DFT results

## monoclinic Ni$_{8}$Co$_{3}$ (C2/m, monoclinic), (100) surface plane, 3.8 Å film
HSE results
calculated E$_{gap}$: 0.0 eV

## Co2ZnAl3 (P4/mmm), (101) surface, 10.9 Å film
HSE results
calculated E$_{gap}$: 0.0 eV

## Y2Pt4InAl (P-3m1), (10-10) surface, 7.7 Å film
HSE results
calculated E$_{gap}$: 0.0 eV

## trigonal Zn$_{6}$RhY$_{2}$ (P$\bar{3}$m1, trigonal), (11$\bar{2}$0) surface plane, 8.4 Å film
HSE12s results
calculated E$_{gap}$: 0.0 eV

## tetragonal PdTiZr (P4/mmm, tetragonal), (101) surface plane, 12.2 Å film
rev-vdW-DF2 results
calculated E$_{gap}$: 0.0 eV

## trigonal BiCaKI$_{6}$ (P312, trigonal), (11$\bar{2}$0) surface plane, 15.8 Å film
HSE results
calculated E$_{gap}$: 3.0 eV

## hexagonal ZrTe$_{2}$ (P6$_{3}$mc, hexagonal), 2D sheet, 2 layers
HSE12s results
calculated E$_{gap}$: 0.0 eV

## rhombohedral NaF$_{3}$ (R$\bar{3}$m, rhombohedral)
HSE results
calculated E$_{gap}$: 4.5 eV